Computed values

crystal; space group; functional; remark; energy of mixing from Ag2SrSnCl6 and Au2SrSnCl6 in the R3 structure [meV/atom]
AgAuSrSnCl₆; R3; AM05; doubtful: it includes the strain energy of another functional's geometry; -0.652